## Y7ScO12 (C2/c)
r2SCAN meta-GGA results
highest polar longitudinal frequency: 630 cm-1

## BaGd2NiO5 (Immm)
r2SCAN+U and HSE06 results
highest polar longitudinal frequency: 769 cm-1

## beta-CdP2 (P43212)
r2SCAN meta-GGA results
highest polar longitudinal frequency: 468 cm-1

## Ba2Zn2As2O (C2/m)
r2SCAN meta-GGA results
highest polar longitudinal frequency: 460 cm-1

## Bi2Se3 (C2/m)
r2SCAN and r2SCAN+rVV10 results
highest polar longitudinal frequency: 192 cm-1

## ordered Ba2AuAs0.5P0.5 (P2/m)
r2SCAN and r2SCAN+rVV10 results
highest polar longitudinal frequency: 224 cm-1

## CaB2C6 (Fmm2)
r2SCAN meta-GGA results
highest polar longitudinal frequency: 1461 cm-1

## FeSi-type RuSi (P213)
r2SCAN meta-GGA results
highest polar longitudinal frequency: 466 cm-1

## Na3VO3S (R3c)
r2SCAN meta-GGA results
highest polar longitudinal frequency: 914 cm-1

## SrCoN3 (C2/m)
r2SCAN and HSE06 results
highest polar longitudinal frequency: 1953 cm-1

## Ag2PdSnF8 (P-1)
r2SCAN meta-GGA results
highest polar longitudinal frequency: 607 cm-1

## GaVO4 (Cmcm)
r2SCAN meta-GGA results
highest polar longitudinal frequency: 1032 cm-1

## phosphosiderite (FePO4·2H2O)
r2SCAN+U and HSE06 results
highest polar longitudinal frequency: 3547 cm-1

## NaFeAs (P4/nmm)
r2SCAN and PBEsol+U results
highest polar longitudinal frequency: 258 cm-1

## Li2Ba3V2O7Cl4 (C2/m)
r2SCAN meta-GGA results
highest polar longitudinal frequency: 972 cm-1

## CsFe3(SeO3)2F6 (P-3m1)
r2SCAN+U and HSE06 results
highest polar longitudinal frequency: 840 cm-1

## Sr2TaN3 (Cmc21)
r2SCAN meta-GGA results
highest polar longitudinal frequency: 887 cm-1

## AgAuAl2Te4 (I-4)
r2SCAN and r2SCAN+rVV10 results
highest polar longitudinal frequency: 328 cm-1

## Cs2CdBr4 (P21/c)
r2SCAN and r2SCAN+rVV10 results
remark: has imaginary modes
highest polar longitudinal frequency: 207 cm-1

## Ca2MgTeO6 (C2/m)
r2SCAN meta-GGA results
highest polar longitudinal frequency: 794 cm-1

## La2MnO2Se2 (Cmc21)
r2SCAN and HSE06 results
highest polar longitudinal frequency: 552 cm-1

## Ca2CrTaO6 (C2/m)
r2SCAN+U and HSE06 results
highest polar longitudinal frequency: 807 cm-1

## RbCr5S8 (C2/m)
r2SCAN and HSE06 results
highest polar longitudinal frequency: 396 cm-1

## TbAgTe2 (P-421m)
r2SCAN and r2SCAN+rVV10 results
highest polar longitudinal frequency: 172 cm-1